Computed values

Compound & Space group & Case & Method & Remark & E$_{surf}$ [J m-2] & measured \\
\hline
rhombohedral Ge$_2$SiC & No. 160 & (11$\bar{2}$0) face, film thickness 5.3 Å & PBE & doubtful: it includes the strain energy of another functional's geometry & 0.78 & - \\
NaCl-type lithium bromide & - & (001) face, film thickness 16.5 Å & r2SCAN & - & 0.16 & - \\
trigonal Si$_2$CGe & No. 156 & (11$\bar{2}$0) face, film thickness 5.2 Å & RPBE & doubtful: it includes the strain energy of another functional's geometry & 0.48 & - \\
monoclinic CdBiS$_2$Br & No. 12 & (110) face, film thickness 7.8 Å & r2SCAN & doubtful: it includes the strain energy of another functional's geometry & 0.33 & - \\
B1 lead selenide & - & (001) face, film thickness 18.3 Å & SevenNet-0 (machine-learned potential) & - & 0.14 & - \\
wurtzite beryllium oxide & No. 186 & (10$\bar{1}$0) face, film thickness 7.0 Å & PBEsol & - & 1.50 & - \\
orthorhombic gallium aluminum phosphide (GaAlP$_2$) & No. 31 & (100) face, film thickness 3.8 Å & PBEsol & - & 0.73 & - \\
orthorhombic gallium aluminum phosphide (GaAl$_4$P$_5$) & No. 44 & (100) face, film thickness 3.9 Å & PET-OMAD-S+D3(BJ) (machine-learned potential) & - & 1.08 & - \\
cubic LaAu intermetallic & No. 221 & (110) face, film thickness 15.8 Å & PET-MAD-S 1.6 (machine-learned potential) & - & 0.77 & - \\
alpha-Sr$_2$VO$_4$ & No. 139 & (001) face, film thickness 12.8 Å & PBEsol & doubtful: it includes the strain energy of another functional's geometry & 0.69 & - \\
delta-Al$_3$Ni$_2$ & - & (10$\bar{1}$0) face, film thickness 7.0 Å & SevenNet-0 (machine-learned potential) & - & 1.71 & - \\
Pb5S4Te & I4/m & (110) surface, 6.7 Å film & PBEsol & - & 0.37 & - \\
rhombohedral InGaPSb & No. 160 & (11$\bar{2}$0) face, film thickness 6.4 Å & PBE & - & 0.33 & - \\
orthorhombic yttrium scandium indium nitride (YScInN$_3$) & No. 44 & (010) face, film thickness 4.7 Å & PET-OMAD-S (machine-learned potential) & - & 0.95 & - \\
SrSnO2 & P21/m & (010) surface, 8.9 Å film & PBEsol & - & 0.52 & - \\
cubic aluminum nitride & No. 225 & (110) face, film thickness 4.3 Å & MEAM (force field) & - & 2.81 & - \\
tetragonal niobium disulfide & No. 136 & (100) face, film thickness 6.0 Å & LDA & doubtful: it includes the strain energy of another functional's geometry & 0.06 & - \\
cubic tantalum & No. 229 & (110) face, film thickness 4.6 Å & PBEsol & - & 2.64 & Ta (Im-3m): mean surface energy = 2.5 J/m² (solid at melting point) \\
eta2-AlCu & C2/m & (100) surface, 6.0 Å film & EAM (force field) & - & 1.54 & - \\
wurtzite aluminum arsenide & - & (11$\bar{2}$0) face, film thickness 8.0 Å & r2SCAN & doubtful: it includes the strain energy of another functional's geometry & 0.78 & - \\
CuPt-ordered Ga$_2$PAs & No. 160 & (11$\bar{2}$0) face, film thickness 7.8 Å & PET-OMAD-S (machine-learned potential) & - & 0.73 & - \\
NbTiO4 & I-4m2 & (100) surface, 3.9 Å film & SevenNet-0 (machine-learned potential) & - & 0.58 & - \\
Co3Al4 & Cm & (010) surface, 5.4 Å film & LDA & doubtful: it includes the strain energy of another functional's geometry & 2.45 & - \\
cubic YSn$_3$ & - & (111) face, film thickness 5.4 Å & r2SCAN & - & 0.55 & - \\
hexagonal CoAg intermetallic & No. 187 & (11$\bar{2}$0) face, film thickness 9.3 Å & WC & doubtful: it includes the strain energy of another functional's geometry & 1.29 & - \\
orthorhombic magnesium zinc telluride (MgZnTe$_2$) & No. 31 & (100) face, film thickness 4.5 Å & PBE & - & 0.20 & - \\
(11-20) Nb₂MoCN₂ surface & P-6m2 & slab thickness = 8.9 Å & r2SCAN & doubtful: it includes the strain energy of another functional's geometry & 2.75 & - \\
Fe2CoAu & Pmmm & (110) surface, 8.5 Å film & PBEsol & - & 1.87 & - \\
LaSbTe & P4/nmm & (100) surface, 4.4 Å film & PBE & - & 0.46 & - \\
orthorhombic SnSiO$_4$ & No. 20 & (110) face, film thickness 5.1 Å & r2SCAN+D3(BJ) & - & 0.53 & - \\
trigonal hafnium titanium tantalum nitride (HfTiTaN$_3$) & No. 156 & (11$\bar{2}$0) face, film thickness 9.2 Å & PBE & doubtful: it includes the strain energy of another functional's geometry & 2.50 & - \\
trigonal InGaNSb & No. 156 & (11$\bar{2}$0) face, film thickness 7.8 Å & PBEsol & - & 0.22 & - \\